DFT results

Q: What does r²SCAN give for AgGaO₅Se (C2/c)?
A: The volume is 12.3 Å³/atom.

Q: What does r²SCAN give for BeAs₂ (P2₁/c)?
A: The hole mass (along c) is 0.16 m_e, the hole mass (normal to the bc plane) is 0.54 m_e and the hole mass (along b) is 2.6 m_e.

Task: estimate the r2SCAN+rVV10 result for C₁₈H₁₀Cl₂ (P1̄).
Answer: nearest neighbours (C–H) 1.08 Å, nearest neighbours (C–C) 1.36 Å and nearest neighbours (C–Cl) 1.74 Å

Q: What does r²SCAN give for Zn₃AuAg₃ (Cmmm)?
A: The nearest neighbours (Au–Zn) is 2.61 Å, the nearest neighbours (Ag–Zn) is 2.64 Å and the nearest neighbours (Ag–Ag) is 2.81 Å.

Q: What does r2SCAN+rVV10 give for Fr2UTe3 (C2/m)?
A: The computed band gap with spin-orbit coupling is 0.09 eV.

Task: estimate the r2SCAN+rVV10 shifted to the HSE06 gap result for Ba₈As₅Cl (I4̄).
Answer: computed onset above band gap 0.03 eV, onset of direct absorption at 10 per μm 2.21 eV, direct absorption at 589 nm 6.4 per μm and efficiency of an ideal solar cell 0.5 μm thick by direct absorption 28.2 %

Q: What does r²SCAN give for Rb3IO4 (Imm2)?
A: The formation energy is -1.21 eV/atom.

Task: estimate the r²SCAN result for AgGeS2 (Pmn21).
Answer: plasma frequency 3.32 eV, rms Fermi velocity 6.88 ×10⁵ m/s, resistivity times mean free path 35.5 ×10⁻¹⁶ Ω m², lowest plasma frequency 0.41 eV, highest plasma frequency 5.66 eV and resistivity times mean free path along best axis 12.5 ×10⁻¹⁶ Ω m²

Task: estimate the r2SCAN+rVV10 result for CuOF₂ (C2/m).
Answer: formation energy -1.34 eV/atom

Task: estimate the r²SCAN result for TlAlF4 (C2/c).
Answer: mean electron effective mass 0.85 m_e

Task: estimate the r2SCAN+rVV10 result for PtK₂Se₂ (Immm).
Answer: electron density of states mass 2.5 m_e, effective density of conduction states at 300 K 1e+20 per cm³, distance to the next conduction band 2.26 eV, hole mass 1.7 m_e, hole density of states mass 3.2 m_e and effective density of valence states at 300 K 1.5e+20 per cm³

Q: What does r2SCAN shifted to the HSE06 gap+SOC give for UPa₃Rb₃N₈ (R3̄m)?
A: The refractive index at long wavelengths is 2.31, the electronic permittivity is 5.34, the refractive index at 589 nm is 2.43, the birefringence at long wavelengths is 0.417, the birefringence at 589 nm is 0.497 and the onset of direct absorption at 1 per μm is 2.97 eV.

Task: estimate the r²SCAN result for Ir-193 Moessbauer spectrometry of Ir₆Rh₅Ni (Immm).
Answer: mean isomer shift against Ir metal 0.48 mm/s

Task: estimate the r2SCAN+rVV10 result for Ac₂CeNa₃Se₆ (C2/m).
Answer: largest spin moment within a sphere 1.02 μB

Q: What does r²SCAN give for SnPtCa₂ (P2₁/m)?
A: The bulk modulus is 44 GPa.

Task: estimate the r2SCAN+rVV10 result for C₃H₃O₂N₄I (P1̄).
Answer: gap slope with pressure -278 meV/GPa, computed gap slope with log volume 3.60 eV, computed least direct gap slope with log volume 3.59 eV and hydrostatic bulk modulus 12.9 GPa